DFT results

Within r2SCAN, a neutral Ca antisite on the Ru site in cubic Ca3Ru4Ga4 (I-43m) (periodic cell with 33 atoms) is found to have an average outward displacement of the defect's nearest neighbors of 0.198 Å and a greatest distance moved by any host atom of 0.425 Å.

A neutral Pb monovacancy in trigonal Ba3ScPb2O9 (P-3m1) (periodic cell with 30 atoms) was studied in r2SCAN (remark: doubtful: the cell, or its vacuum, may be too small for this result), where its average outward displacement of the defect's nearest neighbors equals 0.186 Å and its greatest distance moved by any host atom equals 0.706 Å.

A neutral Ga monovacancy (site 3 of 3) in tetragonal Sr2IrPt3Ga4 (P-4m2) (periodic cell with 30 atoms) was studied in r2SCAN, where its average outward displacement of the defect's nearest neighbors equals -0.044 Å and its greatest distance moved by any host atom equals 0.390 Å.

Within r2SCAN, a neutral Au monovacancy (next to 10 Au and 2 Pt) in cubic PtAu7 (Fm-3m) (periodic cell with 32 atoms) is found to have an average outward displacement of the defect's nearest neighbors of -0.056 Å and a greatest distance moved by any host atom of 0.076 Å.

Within r2SCAN, a neutral Sn antisite on the Au site in hexagonal Na2AuSn3 (P63/mmc) (periodic cell with 24 atoms) is found to have an average outward displacement of the defect's nearest neighbors of 0.121 Å and a greatest distance moved by any host atom of 0.188 Å.

Within r2SCAN, a neutral Co antisite on the Ni site in monoclinic Co5Ni2Al7 (C2/m) (periodic cell with 28 atoms) (remark: doubtful: a label or description may not fit the structure that was computed) is found to have an average outward displacement of the defect's nearest neighbors of -0.008 Å.

A neutral P antisite on the N site (site 1 of 3) in rhombohedral B5N3P2 (R3m) (periodic cell with 40 atoms) was studied in r2SCAN, where its average outward displacement of the defect's nearest neighbors equals 0.196 Å and its greatest distance moved by any host atom equals 0.287 Å.

A neutral Ni-on-Zr antisite in ZrFeNiSi2 (I-4m2) (25-atom cell) was studied in r2SCAN, where its average outward displacement of the defect's nearest neighbors equals -0.010 Å and its greatest distance moved by any host atom equals 0.037 Å.